Calculated properties

When a neutral niobium vacancy defect (site 3 of 3) in TaNb3W2C3 in P3m1 (simulation box of 36 atoms) is calculated with r²SCAN, the average DOS within approximately ±0.4 eV of the Fermi level is 0.432 states/eV per atom.
When Pt5NiAs in Pmmm is calculated with PBEsol, the average DOS within approximately ±0.4 eV of the Fermi level is 1.096 states/eV per atom and the maximum local spin moment is 0.754 μB.
We ran LDA on Ge substituting for Si in Co3Si in Fm-3m (1 in 8) and found that its average DOS within approximately ±0.4 eV of the Fermi level is 1.461 states/eV per atom, its spin polarisation near the Fermi level is -64.57 %, its total spin magnetic moment of the cell is 26.41 μB and its maximum local spin moment is 1.284 μB.
When indium-site lead (site 3 of 4) in LaY2In9 in P4/mmm (substituted fraction x = 1/18) is calculated with PBEsol, the average DOS within approximately ±0.4 eV of the Fermi level is 0.451 states/eV per atom.
We ran optPBE-vdW on La3SnO2 in I4/mmm and found that its average DOS within approximately ±0.4 eV of the Fermi level is 0.474 states/eV per atom.
When a neutral H interstitial in K2MgCoH6 in P-3 (30-atom cell) is calculated with optPBE-vdW, the average DOS within approximately ±0.4 eV of the Fermi level is 0.212 states/eV per atom.
When CrPt4Cu3 in C2/m is calculated with AM05, the average DOS within approximately ±0.4 eV of the Fermi level is 0.748 states/eV per atom and the maximum local spin moment is 2.369 μB.
We ran r²SCAN on mercury-site indium in ThHg3 in P63/mmc (substituted fraction x = 1/18) and found that its average DOS within approximately ±0.4 eV of the Fermi level is 0.560 states/eV per atom.
When Hg substituting for Al in MnIr3Al2 in P-3m1 (1 in 12) is calculated with PBEsol, the average DOS within approximately ±0.4 eV of the Fermi level is 0.398 states/eV per atom, the spin polarisation near the Fermi level is 67.67 % and the maximum local spin moment is 3.381 μB.
We ran r²SCAN on Sr4Ti4O11 in Pmm2 and found that its average DOS within approximately ±0.4 eV of the Fermi level is 0.243 states/eV per atom, its spin polarisation near the Fermi level is 23.93 % and its maximum local spin moment is 0.335 μB.
We ran r²SCAN on a neutral nickel vacancy defect (6-fold site) in W4Ni9 in R-3m (simulation box of 52 atoms) and found that its average DOS within approximately ±0.4 eV of the Fermi level is 1.073 states/eV per atom.
When tin-site arsenic in Ti2NbSn in Fm-3m (substituted fraction x = 1/8) is calculated with r²SCAN, the average DOS within approximately ±0.4 eV of the Fermi level is 0.688 states/eV per atom.
When magnesium-site manganese (13-fold site) in Mg3RhAg2 in P4/mmm (substituted fraction x = 1/12) is calculated with r²SCAN, the average DOS within approximately ±0.4 eV of the Fermi level is 0.299 states/eV per atom, the spin polarisation near the Fermi level is 1.53 %, the total spin magnetic moment of the cell is 4.222 μB and the maximum local spin moment is 4.142 μB.
We ran HSE06 on iridium-site silver in MoIr2Al in P4/mmm (substituted fraction x = 1/16) and found that its average DOS within approximately ±0.4 eV of the Fermi level is 0.277 states/eV per atom.
When BaAgO2 in P4/mmm is calculated with MS2, the average DOS within approximately ±0.4 eV of the Fermi level is 0.156 states/eV per atom.
We ran PBEsol on tin-site bismuth (site 1 of 3) in Ba2CuZn3Sn4 in C222 (substituted fraction x = 1/12) and found that its average DOS within approximately ±0.4 eV of the Fermi level is 0.328 states/eV per atom.
When La3IrPt in C2/m is calculated with PBEsol, the average DOS within approximately ±0.4 eV of the Fermi level is 0.753 states/eV per atom.
We ran PBEsol on a neutral C interstitial in Tc2P3 in C2/m (30-atom cell) and found that its average DOS within approximately ±0.4 eV of the Fermi level is 0.319 states/eV per atom.
When Ti4InN2Se in Amm2 is calculated with PBEsol, the average DOS within approximately ±0.4 eV of the Fermi level is 0.520 states/eV per atom.
When CoCu2Al2 in I4/mmm is calculated with WC, the average DOS within approximately ±0.4 eV of the Fermi level is 0.789 states/eV per atom, the spin polarisation near the Fermi level is -51.80 % and the maximum local spin moment is 1.469 μB.
When V5CAs3 in P63/mcm is calculated with r²SCAN+rVV10, the average DOS within approximately ±0.4 eV of the Fermi level is 0.812 states/eV per atom.
We ran SG4 on a neutral niobium vacancy defect (next to 4 S and 2 Se) in NbMoS2Se2 in Imm2 (simulation box of 24 atoms) and found that its average DOS within approximately ±0.4 eV of the Fermi level is 0.287 states/eV per atom.
When Sc4TiAl3 in P4/mmm is calculated with MS-B86bl, the average DOS within approximately ±0.4 eV of the Fermi level is 0.564 states/eV per atom, the spin polarisation near the Fermi level is 4.42 % and the maximum local spin moment is 1.612 μB.
When a neutral vanadium-on-molybdenum antisite (site 1 of 2) in VMo2NbS8 in Cm (simulation box of 24 atoms) is calculated with HSE06+D3(BJ), the average DOS within approximately ±0.4 eV of the Fermi level is 0.140 states/eV per atom, the spin polarisation near the Fermi level is -26.48 %, the total spin magnetic moment of the cell is 4.479 μB and the maximum local spin moment is 1.191 μB.